HSE06 run on CaHfO3 (R3c) finished: ρ_calc = 6.790 g/cm3, avg. NN distance rNN = 2.102 Å, cell parameter a = 5.627 Å, average distance from the Hf site to its 6 nearest neighbors = 2.090 Å